Simulation summary

## polar orthorhombic (Pca21) HfO2 with Ba on 3.12% of the cation sites and Mo on 3.12% of the cation sites, stress-free, one quasi-random Hf30BaMoO64 cell
r2SCAN+rVV10 results
volume per cation: 33.62 Å³
mean displacement of the anions along the polar axis from the cubic fluorite positions: 0.283 Å

## wurtzite-type GaN with strontium substituted on 16.7% and tin on 16.7% of the cation sites, cell and ions relaxed to zero stress, single Ga32Sr8Sn8N48 SQS cell
r2SCAN+rVV10 results
volume per cation: 26.50 Å³
c/a lattice parameter ratio: 1.613
average internal structural parameter u: 0.3804